When LiPrGe in P-62m is calculated with r2SCAN+SOC, the largest on-site spin moment is 1.905 μB and the largest magnitude of the atomic orbital moment μ_L is 0.427 μB.
We ran r2SCAN+rVV10 on an ordered CdS0.75Te0.25(010) slab in Cm, monoclinic (10.6 Å thick layer) and found that its surface energy σ is 0.4 J/m^2.